DFT results

When Cu6Sn4Si6P12S [I-43m] is calculated with r2SCAN, harmonic, the lowest optical phonon at Γ (negative if imaginary) by r2SCAN is 52 cm⁻¹, the highest phonon at Γ without the LO shift by r2SCAN is 479 cm⁻¹, the lowest phonon among the waves that double the cell (negative if imaginary) by r2SCAN is 33 cm⁻¹, the most imaginary phonon (negative, or 0 if there is none) by r2SCAN is 0 cm⁻¹, the top of the phonon spectrum by r2SCAN is 491 cm⁻¹ and the mean phonon frequency by r2SCAN is 246 cm⁻¹.
When ScTi2B2N2 [R-3m] is calculated with r2SCAN, harmonic, the lowest optical phonon at Γ (negative if imaginary) by r2SCAN is 205 cm⁻¹, the highest phonon at Γ without the LO shift by r2SCAN is 885 cm⁻¹, the lowest phonon among the waves that double the cell (negative if imaginary) by r2SCAN is 121 cm⁻¹, the most imaginary phonon (negative, or 0 if there is none) by r2SCAN is 0 cm⁻¹, the top of the phonon spectrum by r2SCAN is 885 cm⁻¹ and the mean phonon frequency by r2SCAN is 467 cm⁻¹.
When Al2Mo3O12 [Pbcn] is calculated with r2SCAN, harmonic, the lowest optical phonon at Γ (negative if imaginary) by r2SCAN is 15 cm⁻¹, the highest phonon at Γ without the LO shift by r2SCAN is 1042 cm⁻¹, the lowest phonon among the waves that double the cell (negative if imaginary) by r2SCAN is 17 cm⁻¹, the most imaginary phonon (negative, or 0 if there is none) by r2SCAN is 0 cm⁻¹, the top of the phonon spectrum by r2SCAN is 1044 cm⁻¹ and the mean phonon frequency by r2SCAN is 429 cm⁻¹.
We ran r2SCAN, harmonic on HfSnO4 [Cmmm] and found that its lowest optical phonon at Γ (negative if imaginary) by r2SCAN is 121 cm⁻¹, its highest phonon at Γ without the LO shift by r2SCAN is 778 cm⁻¹, its lowest phonon among the waves that double the cell (negative if imaginary) by r2SCAN is 65 cm⁻¹, its most imaginary phonon (negative, or 0 if there is none) by r2SCAN is 0 cm⁻¹, its top of the phonon spectrum by r2SCAN is 779 cm⁻¹ and its mean phonon frequency by r2SCAN is 366 cm⁻¹.
When Ti3BeB5 [R32] is calculated with r2SCAN, harmonic, the lowest optical phonon at Γ (negative if imaginary) by r2SCAN is 287 cm⁻¹, the highest phonon at Γ without the LO shift by r2SCAN is 900 cm⁻¹, the lowest phonon among the waves that double the cell (negative if imaginary) by r2SCAN is 230 cm⁻¹, the most imaginary phonon (negative, or 0 if there is none) by r2SCAN is 0 cm⁻¹, the top of the phonon spectrum by r2SCAN is 904 cm⁻¹ and the mean phonon frequency by r2SCAN is 532 cm⁻¹.
We ran r2SCAN+rVV10, harmonic on Mg3B4O [R-3m] and found that its lowest optical phonon at Γ (negative if imaginary) by r2SCAN is 82 cm⁻¹, its highest phonon at Γ without the LO shift by r2SCAN is 721 cm⁻¹, its lowest phonon among the waves that double the cell (negative if imaginary) by r2SCAN is 44 cm⁻¹, its most imaginary phonon (negative, or 0 if there is none) by r2SCAN is 0 cm⁻¹, its top of the phonon spectrum by r2SCAN is 838 cm⁻¹ and its mean phonon frequency by r2SCAN is 464 cm⁻¹.
We ran r2SCAN+rVV10, harmonic on KSiB3 [R-3m] and found that its lowest optical phonon at Γ (negative if imaginary) by r2SCAN is 172 cm⁻¹, its highest phonon at Γ without the LO shift by r2SCAN is 1036 cm⁻¹, its lowest phonon among the waves that double the cell (negative if imaginary) by r2SCAN is 118 cm⁻¹, its most imaginary phonon (negative, or 0 if there is none) by r2SCAN is 0 cm⁻¹, its top of the phonon spectrum by r2SCAN is 1036 cm⁻¹ and its mean phonon frequency by r2SCAN is 499 cm⁻¹.
When CdBe4Te5 [P-4m2] is calculated with r2SCAN+rVV10, harmonic, the lowest optical phonon at Γ (negative if imaginary) by r2SCAN is 19 cm⁻¹, the highest phonon at Γ without the LO shift by r2SCAN is 522 cm⁻¹, the lowest phonon among the waves that double the cell (negative if imaginary) by r2SCAN is -14 cm⁻¹, the most imaginary phonon (negative, or 0 if there is none) by r2SCAN is -14 cm⁻¹ and the top of the phonon spectrum by r2SCAN is 523 cm⁻¹.
We ran r2SCAN, harmonic on scandium monocarbide (ScC) [Pmmn] and found that its lowest optical phonon at Γ (negative if imaginary) by r2SCAN is 180 cm⁻¹, its highest phonon at Γ without the LO shift by r2SCAN is 795 cm⁻¹, its lowest phonon among the waves that double the cell (negative if imaginary) by r2SCAN is 119 cm⁻¹, its most imaginary phonon (negative, or 0 if there is none) by r2SCAN is 0 cm⁻¹, its top of the phonon spectrum by r2SCAN is 802 cm⁻¹ and its mean phonon frequency by r2SCAN is 377 cm⁻¹.
When ScHfAs2 [P4/mmm] is calculated with r2SCAN, harmonic, the lowest optical phonon at Γ (negative if imaginary) by r2SCAN is 94 cm⁻¹, the highest phonon at Γ without the LO shift by r2SCAN is 272 cm⁻¹, the lowest phonon among the waves that double the cell (negative if imaginary) by r2SCAN is 55 cm⁻¹, the most imaginary phonon (negative, or 0 if there is none) by r2SCAN is 0 cm⁻¹, the top of the phonon spectrum by r2SCAN is 272 cm⁻¹ and the mean phonon frequency by r2SCAN is 168 cm⁻¹.
We ran r2SCAN, harmonic on Ti5B4C3 [P-3m1] and found that its lowest optical phonon at Γ (negative if imaginary) by r2SCAN is 151 cm⁻¹, its highest phonon at Γ without the LO shift by r2SCAN is 882 cm⁻¹, its lowest phonon among the waves that double the cell (negative if imaginary) by r2SCAN is 81 cm⁻¹, its most imaginary phonon (negative, or 0 if there is none) by r2SCAN is 0 cm⁻¹, its top of the phonon spectrum by r2SCAN is 882 cm⁻¹ and its mean phonon frequency by r2SCAN is 502 cm⁻¹.
We ran r2SCAN, harmonic on Pd3USe4 [Pm-3n] and found that its lowest optical phonon at Γ (negative if imaginary) by r2SCAN is -17 cm⁻¹, its highest phonon at Γ without the LO shift by r2SCAN is 244 cm⁻¹, its lowest phonon among the waves that double the cell (negative if imaginary) by r2SCAN is 30 cm⁻¹, its most imaginary phonon (negative, or 0 if there is none) by r2SCAN is -17 cm⁻¹ and its top of the phonon spectrum by r2SCAN is 244 cm⁻¹.
We ran r2SCAN, harmonic on Co5Be3GeSi [R3m] and found that its lowest optical phonon at Γ (negative if imaginary) by r2SCAN is 150 cm⁻¹, its highest phonon at Γ without the LO shift by r2SCAN is 496 cm⁻¹, its lowest phonon among the waves that double the cell (negative if imaginary) by r2SCAN is 84 cm⁻¹, its most imaginary phonon (negative, or 0 if there is none) by r2SCAN is 0 cm⁻¹, its top of the phonon spectrum by r2SCAN is 505 cm⁻¹ and its mean phonon frequency by r2SCAN is 320 cm⁻¹.
When Ta3MoTc3 [Cmmm] is calculated with r2SCAN, harmonic, the lowest optical phonon at Γ (negative if imaginary) by r2SCAN is 57 cm⁻¹, the highest phonon at Γ without the LO shift by r2SCAN is 254 cm⁻¹, the lowest phonon among the waves that double the cell (negative if imaginary) by r2SCAN is 29 cm⁻¹, the most imaginary phonon (negative, or 0 if there is none) by r2SCAN is 0 cm⁻¹, the top of the phonon spectrum by r2SCAN is 265 cm⁻¹ and the mean phonon frequency by r2SCAN is 184 cm⁻¹.
When TiNi8Ga3 [Immm] is calculated with r2SCAN, harmonic, the lowest optical phonon at Γ (negative if imaginary) by r2SCAN is 116 cm⁻¹, the highest phonon at Γ without the LO shift by r2SCAN is 279 cm⁻¹, the lowest phonon among the waves that double the cell (negative if imaginary) by r2SCAN is 66 cm⁻¹, the most imaginary phonon (negative, or 0 if there is none) by r2SCAN is 0 cm⁻¹, the top of the phonon spectrum by r2SCAN is 288 cm⁻¹ and the mean phonon frequency by r2SCAN is 193 cm⁻¹.
We ran r2SCAN, harmonic on Hf2Ti3GeO12 [P-1] and found that its lowest optical phonon at Γ (negative if imaginary) by r2SCAN is 70 cm⁻¹, its highest phonon at Γ without the LO shift by r2SCAN is 870 cm⁻¹, its lowest phonon among the waves that double the cell (negative if imaginary) by r2SCAN is 40 cm⁻¹, its most imaginary phonon (negative, or 0 if there is none) by r2SCAN is 0 cm⁻¹, its top of the phonon spectrum by r2SCAN is 870 cm⁻¹ and its mean phonon frequency by r2SCAN is 398 cm⁻¹.